## Si-Si + 2Cl complex at a regular bond near the nitrided SiO2/Si(001) interface, d_int = 1.2 Å (in Si, from interface #1)
TASK results
remark: one site in one model; one charge is only metastable; includes a wider rearrangement of the stack; the defect moves or rebonds away from this site; the same calculation in HSE06 missed its lab check
transition level above valence band of Si (+2/0): -0.32 eV

## interstitial B near the interface of HfO2/SiO2 on Si(001) (model 2), 0.0 Å into the amorphous SiO2 from interface 3, the second interface of SiO2 with HfO2, bonded to 2 O at charge +3, bonded to 2 Hf + 1 O at charge -1
TASK results
remark: one site in one model; one charge is only metastable; the same calculation in HSE06 missed its lab check
transition level above valence band of Si (0/-1): 1.26 eV

## Si vacancy decorated with 4 H atoms near the interface of Si4O5N2 on Si(001), d_int = 1.0 Å (in Si, from interface #1)
HSE06 hybrid DFT results
remark: one site in one model; one charge is only metastable; this method missed its lab check
transition level above valence band of Si (+2/0): -0.19 eV

## Si vacancy near the interface of a Hf0.5Zr0.5O2/SiO2 stack on Si(001), 1.7 Å inside the Si from Si/SiO2 interface 1 (top (001) face of Si), site with 4 bonds to Si
TASK results
remark: one site in one model; one charge is only metastable; a nearby site is lower; a lower state of another sort isn't counted; includes a wider rearrangement of the stack; not converged with the cell's size; the same calculation in HSE06 missed its lab check
transition level above valence band of Si (0/-2): 1.33 eV